Calculated properties

* CdZn3Se4 (space group Amm2), Te substituting for Se (next to 2 Cd and 2 Zn), 1 in 16: r²SCAN+D4 (remark: doubtful: it includes the strain energy of another functional's geometry) substitution energy 0.8 eV
* Y6FeIn2 (space group P-62m), Ga substituting for In, 1 in 6: MACE-MPA-0 (machine-learned potential) substitution energy -0.1 eV
* monoclinic As4 Ga2 Sr3 (space group #12), substitutional Cd impurity at the Ga site, 1-in-6 replacement: AM05 (remark: doubtful: it includes the strain energy of another functional's geometry) substitution energy 0.3 eV
* tetragonal Ni4 Sb4 Ti1 Zr2 (space group #121), substitutional P impurity at the Sb site (site 1 of 2), 1-in-12 replacement: PET-OMat-S (machine-learned potential) substitution energy 0.0 eV
* kesterite Cu2ZnSnSe4 (space group #82), substitutional Sc impurity at the Cu site (site 1 of 2), 1-in-10 replacement: PET-MAD-S 1.6 (machine-learned potential) substitution energy -2.0 eV
* trigonal Ga3 Ge2 Ni1 Sc3 (space group #157), substitutional Si impurity at the Ge site, 1-in-6 replacement: PBEsol substitution energy 0.0 eV
* tetragonal Cd1 Mg1 Se4 Zn2 (space group #121), substitutional Ag impurity at the Mg site, 1-in-5 replacement: PBEsol substitution energy 3.0 eV
* tetragonal Hf1 Ni2 Si2 (space group #139), substitutional Cd impurity at the Hf site, 1-in-5 replacement: rev-vdW-DF2 (remark: doubtful: it includes the strain energy of another functional's geometry) substitution energy 3.5 eV